Calculated properties

Q: What does r2SCAN give for Na5H4F (R-3m)?
A: The unit-cell edge length a is 3.355 angstrom and the cell length c is 41.11 angstrom.